First-principles data

NaGaGeS4 (I-4) by r2SCAN → mean electron mass 0.49 m_e
Sr3TaN3 (Cmcm) by SG4 → mean electron mass 0.74 m_e
GeSn2S2Se4 (P3m1) by r2SCAN+rVV10 (remark: doubtful: the gap is so narrow that the bands may be inverted) → mean electron mass 0.37 m_e
ordered Na₀.₅Li₀.₅SnCl₃ (R3, No. 146) by PBEsol → mean electron mass 1.16 m_e
Bi₂Ca₂Ba (P3̄m1, No. 164) by HISS → mean electron mass 0.47 m_e
Ag2Zn2AlInSe6 (P1) by HSE06 → mean electron mass 0.14 m_e
Cu2Au2SnPbO4 (C2) by HSE06 → mean electron mass 0.40 m_e
AlInSc₄N₆ (C2/m, No. 12) by r2SCAN → mean electron mass 0.43 m_e
ZnMoN2 (P63/mmc) by PBEsol (remark: doubtful: the gap is so narrow that the bands may be inverted) → mean electron mass 0.50 m_e
Pt₂Hf₃SSe₉ (P3m1, No. 156) by vdW-DF2 → mean electron mass 0.57 m_e
ZnBeI₂Br₂ (C2, No. 5) by LDA → mean electron mass 0.58 m_e
ordered GaP₀.₄As₀.₄Sb₀.₂ (I4̄m2, No. 119) by SOGGA → mean electron mass 0.06 m_e
ordered Ga₀.₈₇₅Al₀.₁₂₅As₀.₈₇₅P₀.₁₂₅ (R3m, No. 160) by r2SCAN → mean electron mass 0.08 m_e
Zn₂Pb₂BeTe₅ (R3m, No. 160) by HISS → mean electron mass 0.55 m_e
CdSrS₂O₈ (R3̄, No. 148) by PBEsol → mean electron mass 0.57 m_e
SrBa₅Te₂Se₄ (C2/m, No. 12) by r2SCAN (remark: doubtful) → mean electron mass 0.40 m_e
Sr₃PCl₃ (Pm3̄m, No. 221) by TASK → mean electron mass 0.47 m_e
ordered Ta₀.₅Nb₀.₅AsO₅ (Amm2, No. 38) by N12 (remark: doubtful) → mean electron mass 2.02 m_e
Al2WO6 (P-31m) by WC → mean electron mass 1.53 m_e
Cd₂SePo (I4̄2d, No. 122) by r2SCAN → mean electron mass 0.03 m_e
ScInK₂S₄ (P3̄m1, No. 164) by HSE06 → mean electron mass 0.84 m_e
Ga₆Se₅S (Cm, No. 8) by rVV10 (remark: doubtful: it relaxed to a cell whose proportions differ from the given one's by over 8%) → mean electron mass 0.07 m_e
Na2AcLuTe4 (P2/m) by rMS-RPBEl (remark: doubtful) → mean electron mass 0.46 m_e
ZnCa₂F₆ (P3̄m1, No. 164) by PBEsol → mean electron mass 0.53 m_e